Computed values

model SiOCH: methylated a-SiO2, 2.8 Si-CH3 nm⁻², 1.4 OH nm⁻², reaction O-H* + Ru(PhEt)(Et-chd) → O-Ru(PhEt)(Et-chd·H)* (Ru(PhEt)(Et-chd) = (1-ethyl-1,4-cyclohexadiene)(ethylbenzene)ruthenium) at a full inhibitor layer of acetic acid (bound by AcOH + OH* → C2H3O2* + H2O; 0.7 per nm²), in-plane cell area 1.45 nm², pressure of the gas 10 Pa | transition-state theory on HSE06-D3(BJ)//r²SCAN+rVV10 (remark: not checked against measurements; crowded by its periodic images; one patch of a glass that a learned potential made; the slab may have a lower form; with estimated vibrations) | Arrhenius parameter E_a for the rate constant from the adsorbed state at 250 °C 2.04 eV | base-10 logarithm of the unimolecular rate constant from the adsorbed state in s⁻¹ at 250 °C -7.0 | log₁₀ of the forward reaction rate per surface site (s⁻¹) at 250 °C, back reaction ignored -14.3